{"compound": "4H-carborundum", "space_group": "P6_3mc, no. 186", "system": "pair made of phosphorus at the carbon position and a native carbon interstitial (P(C)–C(i)), 4H polytype, charge -1, on the C site with 4 Si at 1.88 to 1.90 Å, atom: Si with 3 C at 1.79 to 1.87 Å and 1 P at 2.16 Å, 2.2 Å from the defect", "method": "PBEsol ΔSCF on r²SCAN geometries", "remark": "such values missed their lab check; the frozen core may make Si's shifts 10 to 20% too large", "core-level Si 2p binding-energy shift (relative to the same site in the perfect crystal) [eV]": -0.88, "core-level Si 2p binding-energy shift (relative to the mean over Si's sites in the perfect crystal) [eV]": -0.86}
{"compound": "the aqueous cleavage of the Ga-N bond of Ga(OH)2(H2O)-NHGa(OH)2(H2O) (a cluster model of GaN) by NH3", "system": "3 further explicit waters, etchant at 1 mol/L, a path on which the metal first binds the new group", "method": "r²SCAN-D4/SMD//B3LYP-D4", "remark": "this method missed its lab check; the metal has fewer neighbors than in many solids, so may react far more easily than its film; the metal may hold too few waters; ωB97M-V's barriers on metals are below measured ones; forms with a further bridge, which can be much lower, were left out", "Gibbs energy barrier at 25 °C (largest rise from the reactants or any minimum reached first) [kJ/mol]": 56.2, "log10 of the Eyring rate per bond in s⁻¹ (25 °C, 1 mol/L of etchant)": 2.9}
{"compound": "interstitial O2 molecule in amorphous In-Ga-Zn oxide (In:Ga:Zn = 1:3:2)", "method": "r²SCAN", "remark": "a learned potential made the glass; not checked against measurements, and a related check on crystals missed", "standard deviation over sites beside voids of the transition level (0/-2) [eV]": 0.26, "standard deviation over sites beside voids of the transition level (0/-1) [eV]": 0.34, "standard deviation over sites beside voids of the transition level (-1/-2) [eV]": 0.28}
{"compound": "gas-phase dissociative ionization e⁻ + BH3(NCMe) → BH3⁺ + MeCN + 2 e⁻", "system": "NCMe: acetonitrile", "method": "r²SCAN-D4//ωB97X-D3(BJ)", "remark": "not checked against measurements", "thermochemical threshold energy at 0 K [eV]": 12.75}